DFT (PBEsol) predicts that L12 Pt3Ga has a min. optical phonon freq. at Γ (imag. as negative) of 94.40 cm-1.

DFT-LDA predicts that CuPt-type In0.5Ga0.5P (+2% biaxial strain in the (0001) plane, other dimensions held) has a min. optical phonon freq. at Γ (imag. as negative) of 65.13 cm-1.

GFN1-xTB (tight binding) gives wurtzite GaAs [P63mc] (-1.6% uniaxial strain along [1-100]) a min. optical phonon freq. at Γ (imag. as negative) of 46.00 cm-1.

r2SCAN meta-GGA predicts that LiH2OCl [Cmcm] (+1.5% biaxial strain in the (100) plane) has a min. optical phonon freq. at Γ (imag. as negative) of 90.05 cm-1.

MACE-MPA-0 (machine-learned potential) predicts that HfWO5 [I4mm] has a min. optical phonon freq. at Γ (imag. as negative) of -130.9 cm-1.

PBE+D3(BJ) predicts that montroydite (HgO) [Pnma] (+0.75% shear strain between [001] and [100]) has a min. optical phonon freq. at Γ (imag. as negative) of 35.52 cm-1, an ε∞ (isotropic average) of 6.157 and a polarization-averaged long-wavelength refractive index of 2.481. Experimentally, unstrained HgO (yellow, Pnma) has a refractive index of 2.37.

PET-OMat-S (machine-learned potential) predicts that zinc germanium dinitride [R3m] (at 7.5 GPa) has a min. optical phonon freq. at Γ (imag. as negative) of 118.8 cm-1.

DFT-LDA predicts that Li2TaSbO6 [R3] has a min. optical phonon freq. at Γ (imag. as negative) of 174.6 cm-1.

MACE-MPA-0 (machine-learned potential) predicts that BaSrInBiSe6 [F-43m] has a min. optical phonon freq. at Γ (imag. as negative) of -75.99 cm-1.

r2SCAN meta-GGA predicts that TiNbRu2 [Fm-3m] has a min. optical phonon freq. at Γ (imag. as negative) of 183.7 cm-1.

PBE+D3(BJ) predicts that Al2SeS [P-3m1] has a min. optical phonon freq. at Γ (imag. as negative) of 23.80 cm-1, an ε∞ (isotropic average) of 6.372, a polarization-averaged long-wavelength refractive index of 2.524 and a linear birefringence (e-ray index minus o-ray index) of -0.333.

DFT-LDA predicts that K3Cl2I [P-6m2] (at 4 GPa) has a min. optical phonon freq. at Γ (imag. as negative) of 73.41 cm-1 and an ε∞ (isotropic average) of 3.001.